When Ag2HgSnTe2Se2 [C2] is calculated with r2SCAN+rVV10, the calculated energy band gap is 0.12 eV.